Simulation summary

We ran PET-OMat-S (machine-learned potential) on a neutral silver-on-yttrium antisite defect (site 2 of 3) in CaY3Ag4 [P4/mmm, No. 123] (relative to the pure elements, supercell of 32 atoms) and found that its E_f is 0.96 eV.
We ran HSE06 on the (001) surface of MnFeB3 [Cmcm] (7.4 Å film) and found that its theoretical VBM–CBM gap is 0.00 eV.
When Y substituting for Bi (6-fold site) in pilsenite (Bi4Te3) [R-3m] (1 in 16) is calculated with PBEsol, the substitutional energy is -2.60 eV.
When the (001) surface of AuSn [Pnma, No. 62] (8.3 Å thick layer) is calculated with r²SCAN, the DOS within ~0.4 eV of EF is 0.432 states/eV per atom.